Within HSE06 hybrid DFT, a two-dimensional crystal of Mo$_{3}$Se$_{5}$S (-0.75% biaxial strain in its plane) (remark: doubtful) is found to have an E$_{vac}$ − E$_{CBM}$ of 3.8 eV.